Calculated properties

## Zn2GeSiN4 [I-4], Al on Ge's site, in equilibrium with the phases into which the crystal would decompose
r2SCAN with HSE06 band edges results
remark: further charges may be stable
formation energy with Fermi level at valence band top (charge +1): 2.52 eV
formation energy with Fermi level at valence band top (charge 0): 2.20 eV
formation energy with Fermi level at valence band top (charge -1): 2.78 eV

## C8H20Cl4N2Pb [P2_1/c, no. 14], O_Cl, site 4e at 0.23 0.07 0.15
r2SCAN+rVV10 with HSE06 band edges results
remark: further charges may be stable; By its imaginary polar vibration the perfect crystal would distort at 0 K, and these numbers are for the undistorted form
unpaired electrons (charge 0): 1
unpaired electrons (charge -1): 0.00

## Ca2TiO4 [Pnma, no. 62], Li_Ca, site 4a at 0 0 0
r2SCAN with HSE06 band edges results
remark: further charges may be stable
unpaired electrons (charge 0): 1
unpaired electrons (charge -1): 0.00

## LaCr4Al8 [I4/mmm], (101) surface, ending in half a plane of Al over Al and Cr2Al2 and, on the other side, ending in half a plane of Al over LaCr2Al2
DFT-r2SCAN results
mean surface energy: 1.52 J/m²
mean tensile surface stress averaged over directions: 0.4 N/m

## NiIrO4 [Cmmm, no. 65], (110) slab, Ni termination above O and, on the other side, O termination above O and Ir
DFT-r2SCAN results
mean surface energy: 1.84 J/m²
mean tensile surface stress averaged over directions: -1.2 N/m

## zirconium germanate (ZrGeO4) [I4_1/a, no. 88], H_i, in the growth that favours it most
r2SCAN with HSE06 band edges results
formation energy with Fermi level in mid gap: 1.18 eV

## bismuth orthoborate (BiBO3) [P2_1/c, no. 14], B_i
r2SCAN with HSE06 band edges results
unpaired electrons (charge +3): 0.00
unpaired electrons (charge +2): 1
unpaired electrons (charge +1): 0.00
unpaired electrons (charge 0): 1
unpaired electrons (charge -1): 0.00

## Mn3Al9Si [P6_3/mmc, no. 194], (0001) slab, 3 Al termination above Mn3Al3
DFT-r2SCAN results
work function: 4.11 eV

## mu-Nb6Co7 [R-3m], (0001) surface, ending in Nb over Co
DFT-r2SCAN results
work function: 4.41 eV

## layered perovskite Sr2MoO4 [I4/mmm, no. 139], (001) slab, O termination above Sr
DFT-r2SCAN results
surface energy: 0.86 J/m²

## 4H hexagonal perovskite barium rhodate, (10-10) slab, 2 O termination above BaRh2
DFT-r2SCAN results
work function: 4.80 eV

## silver tetrachloroaurate (AgAuCl4) [C2/c, no. 15], Au_Ag
r2SCAN+rVV10 with HSE06 band edges results
zero phonon line (electron capture at charge +1): 1.28 eV
relaxation energy (electron capture at charge +1): 0.52 eV
mean phonon energy (electron capture at charge +1): 14 meV
classical barrier to nonradiative capture (electron capture at charge +1): 0.28 eV
emission peak if radiative (electron capture at charge +1): 0.76 eV
emission width at 300 K (electron capture at charge +1): 0.39 eV

## ordered Mg0.8Zn0.2Se [R3m, no. 160], Pr_Zn
r2SCAN+rVV10 with HSE06 band edges results
remark: further charges may be stable; 4f levels left out
transition level above valence band (+1/0): 2.94 eV
transition level below conduction band (+1/0): 0.11 eV

## BaAg2As2 [I4/mmm, no. 139], (101) slab, a half-occupied layer of Ba termination above Ag
DFT-r2SCAN results
tensile surface stress averaged over directions: 0.7 N/m

## strontium lanthanum gallate (SrLaGaO4) [I4mm, no. 107], Ga_La
r2SCAN with HSE06 band edges results
emission width at 300 K (electron capture at charge +1): 0.61 eV

## SrFe3(PO4)3 [Imma, no. 74], (110) slab, a half-occupied layer of Fe termination above O
r2SCAN+U results
surface energy: 0.67 J/m²

## perovskite-type PrRh3B, (110) slab, a half-occupied layer of Rh termination above PrRhB
DFT-r2SCAN results
surface energy: 1.98 J/m²

## Ra2B5O9I [Pnn2, no. 34]
DFT-r2SCAN results
theoretical least direct gap with spin-orbit coupling: 4.53 eV

## Ca5Au2 [C2/c, no. 15], (110) slab, Ca termination above Au
DFT-r2SCAN results
work function: 2.81 eV

## NiVO3 [P-1, no. 2], (10-1) slab, O termination above 2 O
r2SCAN+U results
filled surface states above valence top: 0.23 eV
tensile surface stress averaged over directions: 0.9 N/m

## NaEuAsS4 [Ama2, no. 40], (120) slab, a half-occupied layer of S termination above a half-occupied layer of EuS2, a half-occupied layer of S and As, from the bulk band edges
DFT-r2SCAN results
ionization energy: 4.96 eV

## rutile titanium dioxide [P4_2/mnm, no. 136], Pt_Ti
r2SCAN with HSE06 band edges results
unpaired electrons (charge +2): 2
unpaired electrons (charge +1): 1
unpaired electrons (charge 0): 0.00
unpaired electrons (charge -1): 1
unpaired electrons (charge -2): 0.00

## CuTiPSe5 [P-1, no. 2], V_Cu, site 2i at 0.04 0.35 0.37, in the growth that favours it most
r2SCAN+rVV10 with HSE06 band edges results
remark: further charges may be stable
formation energy with Fermi level at valence band top (charge 0): 0.56 eV
formation energy with Fermi level at valence band top (charge -1): 0.87 eV

## IrWTe4 [Cm]
r2SCAN+rVV10 results
sizes of spin moments (with spin-orbit coupling, W): 0.55 μB